First-principles data

The (1 0 0) surface of tetragonal Ga1 La2 Ni2 (space group P4/mbm) (slab thickness = 7.2 Å) was studied in mBEEF, where its DOS within ~0.2 eV of E_F equals 0.676 states/eV per atom.
The (1 0 0) surface of tetragonal Ni2 Pt1 W1 (space group I-4m2) (slab thickness = 3.6 Å) was studied in vdW-DF3-opt1, where its DOS within ~0.2 eV of E_F equals 0.877 states/eV per atom.
Within LDA, the (10-10) surface of CoAuCuSn3 (space group P-3m1) (7.0 Å film) is found to have a DOS within ~0.2 eV of E_F of 0.667 states/eV per atom.
The (1 0 0) surface of monoclinic Au5 Cu2 (space group C2/c) (slab thickness = 12.6 Å) was studied in HSE06, where its DOS within ~0.2 eV of E_F equals 0.224 states/eV per atom.
Within LDA, the (110) surface of TaRuO4 (space group I41md) (9.6 Å film) is found to have a DOS within ~0.2 eV of E_F of 0.528 states/eV per atom, a spin polarisation near the Fermi level of -27.82 % and a highest spin magnetic moment among all atomic sites of 0.723 Bohr magnetons.
Within LDA, the (0001) surface of rhombohedral Fe (space group R-3m) (slab thickness = 3.9 Å) is found to have a DOS within ~0.2 eV of E_F of 1.969 states/eV per atom.
Within optB88-vdW, the (0001) surface of rhombohedral Ni3 Ta1 (space group R-3m) (slab thickness = 6.4 Å) is found to have a DOS within ~0.2 eV of E_F of 0.662 states/eV per atom.
Within r2SCAN, the (1 1 0) surface of cubic Fe3 Ge1 (space group Fm-3m) (slab thickness = 4.0 Å) is found to have a DOS within ~0.2 eV of E_F of 0.875 states/eV per atom, a spin polarisation near the Fermi level of -55.61 % and a highest spin magnetic moment among all atomic sites of 3.002 Bohr magnetons.
The (1 1 0) surface of tetragonal Au2 Ir1 Mg3 (space group P4/mmm) (slab thickness = 13.4 Å) was studied in v2-sregTM, where its DOS within ~0.2 eV of E_F equals 0.377 states/eV per atom.
monoclinic Bi1 Fe1 O6 Pb2 (space group C2/m) was studied in r²SCAN+rVV10 (remark: not the ground state), where its DOS within ~0.2 eV of E_F equals 0.027 states/eV per atom, its spin polarisation near the Fermi level equals 40.99 % and its highest spin magnetic moment among all atomic sites equals 2.569 Bohr magnetons.
Within rVV10, a two-dimensional crystal of hexagonal Se2 V1 (space group P63/mmc) (1-layer slab) is found to have a DOS within ~0.2 eV of E_F of 0.493 states/eV per atom, a spin polarisation near the Fermi level of -8.50 % and a highest spin magnetic moment among all atomic sites of 0.766 Bohr magnetons.
A (100)-oriented slab of Ge1 Zr2 (≈10-Å-thick layer) was studied in HSE06, where its DOS within ~0.2 eV of E_F equals 0.783 states/eV per atom.
The (11-20) surface of trigonal Au1 Pd1 Sb1 Sn1 (space group P3m1) (slab thickness = 4.2 Å) was studied in N12, where its DOS within ~0.2 eV of E_F equals 0.491 states/eV per atom.
A (0001)-oriented slab of Hf2 Se1 (≈12-Å-thick layer) was studied in HSE06, where its DOS within ~0.2 eV of E_F equals 0.996 states/eV per atom.
The (1 1 0) surface of tetragonal Au4 Si1 (space group I-42m) (slab thickness = 12.0 Å) was studied in r2SCAN, where its DOS within ~0.2 eV of E_F equals 0.150 states/eV per atom.
The (11-20) surface of trigonal La1 Mg1 Ni2 P2 (space group P-3m1) (slab thickness = 7.9 Å) was studied in r2SCAN, where its DOS within ~0.2 eV of E_F equals 0.571 states/eV per atom.
Within PBEsol, the (1 0 0) surface of tetragonal P1 Ru2 Si1 Sr1 (space group I4mm) (slab thickness = 6.2 Å) is found to have a DOS within ~0.2 eV of E_F of 0.794 states/eV per atom.
Within WC, a (001)-oriented slab of Ge1 Hf1 (about 10 Å thick, with lead in place of the outermost germanium) is found to have a DOS within ~0.2 eV of E_F of 0.621 states/eV per atom.
The (10-10) surface of hexagonal Al1 Ti2 (space group P-62m) (slab thickness = 8.7 Å) was studied in r²SCAN+D3(BJ)-ATM, where its DOS within ~0.2 eV of E_F equals 0.748 states/eV per atom.
The (10-10) surface of trigonal Mg2 Pd4 Sc3 (space group P-3m1) (slab thickness = 7.9 Å) was studied in r2SCAN, where its DOS within ~0.2 eV of E_F equals 0.734 states/eV per atom.
Within HSE06, the (100) surface of La2Pt2In (space group P4/mbm) (3.9 Å film) (remark: doubtful) is found to have a DOS within ~0.2 eV of E_F of 0.633 states/eV per atom.
The (101) surface of Sr6Sb3O2 (space group I4/mmm) (9.7 Å film) was studied in PBEsol, where its DOS within ~0.2 eV of E_F equals 0.746 states/eV per atom.
A (110)-oriented slab of Fe1 Si1 (about 14 Å thick, with osmium in place of the outermost iron) was studied in r2SCAN, where its DOS within ~0.2 eV of E_F equals 0.303 states/eV per atom.
Within HSE06, the (1 1 0) surface of tetragonal Ag1 Cu1 Sc4 (space group P4/mmm) (slab thickness = 9.1 Å) is found to have a DOS within ~0.2 eV of E_F of 0.582 states/eV per atom, a spin polarisation near the Fermi level of -3.29 % and a highest spin magnetic moment among all atomic sites of 0.248 Bohr magnetons.
Within r2SCAN, the (1 1 0) surface of tetragonal Al1 C1 Nb1 (space group P4/nmm) (slab thickness = 6.6 Å) is found to have a DOS within ~0.2 eV of E_F of 0.362 states/eV per atom.
A (110)-oriented slab of Mo1 Nb4 Ta4 (thickness: approx. 14 Å, indexing: ordered cell, substitution: Ti for outermost Nb) was studied in r2SCAN, where its DOS within ~0.2 eV of E_F equals 1.077 states/eV per atom, its spin polarisation near the Fermi level equals 11.09 % and its highest spin magnetic moment among all atomic sites equals 1.326 Bohr magnetons.
The (1 1 0) surface of tetragonal Ca1 Ga5 Sc4 (space group P4/mmm) (slab thickness = 7.1 Å) was studied in r²SCAN-L (remark: doubtful), where its DOS within ~0.2 eV of E_F equals 0.817 states/eV per atom.
A (110) film of Ru2Rh2NiAl5 (about 8 Å thick, with Pt for the outermost Ru) was studied in PBEsol (remark: doubtful), where its DOS within ~0.2 eV of E_F equals 0.370 states/eV per atom.
GaAl5 (space group P-6m2) was studied in MS0 (remark: doubtful), where its DOS within ~0.2 eV of E_F equals 0.362 states/eV per atom.
Within PBEsol, the (10-10) surface of hexagonal Al6 Cu3 Sr2 (space group P-62m) (slab thickness = 13.4 Å) is found to have a DOS within ~0.2 eV of E_F of 0.380 states/eV per atom.
Within rev-vdW-DF2, the (101) surface of HfCuGe2 (space group P4/nmm) (6.9 Å film) is found to have a DOS within ~0.2 eV of E_F of 0.620 states/eV per atom.
The (100) surface of Y2RhSi2 (space group P4/mbm) (13.0 Å film) was studied in r2SCAN, where its DOS within ~0.2 eV of E_F equals 0.628 states/eV per atom.